Calculated properties

crystal; symmetry; system; method; computed band gap [eV]
V2IrC; R3m; +1% uniaxial strain along [11-20]; HSE06; 0.00